Calculated properties

PbZnTe2, neutral Zn vacancy in a sheet, 36-atom cell | HSE (remark: doubtful) | ionisation energy 5.77 eV
ScSeCl in #59, 2D form, 1L nanosheet | LDA | ionisation energy 6.06 eV
NiPbF6 in R-3, (10-10) surface, 6.0 Å film | HISS | ionisation energy 10.83 eV
SrAg2Te2 in #15, (001) facet, thickness t = 10.1 Å | r²SCAN+D3(BJ)-ATM | ionisation energy 4.94 eV
CsTiSeS2 in #2, (100) facet, thickness t = 5.4 Å | HSE | ionisation energy 5.42 eV
Ca5S4Se in C2/m, (110) surface, 7.6 Å film | GGA-PBEsol | ionisation energy 4.56 eV
Sr2ScO3Cl in #129, (100) facet, thickness t = 10.2 Å | r²SCAN | ionisation energy 4.54 eV
Hf3S4Se2 in #157, 2D form, 2 layers thick | HSE06+D3 (remark: doubtful) | ionisation energy 6.54 eV
VMoTaO6 in #113, (100) facet, thickness t = 9.5 Å | HSE12 | ionisation energy 5.52 eV
Cs2CdAsH in #11, (100) facet, thickness t = 21.7 Å | HSE | ionisation energy 2.47 eV
La2Hf2O5Se2 in I4/mmm, (101) surface, 4.0 Å film | GGA-PBEsol | ionisation energy 4.98 eV
BaMg2S3 in #71, (010) facet, thickness t = 10.3 Å | GAM | ionisation energy 4.89 eV